DFT results

Calculations on Ni2InTaO6 [R3] with r2SCAN+U yield an electron occupation of the 5d subshell per tantalum atom of 2.3, a centre of gravity of the occupied Ta 5d states with respect to the top of the valence band of -4.26 eV, an electron occupation of the 2p subshell per oxygen atom of 5.0 and a centre of gravity of the occupied O 2p states with respect to the top of the valence band of -2.87 eV.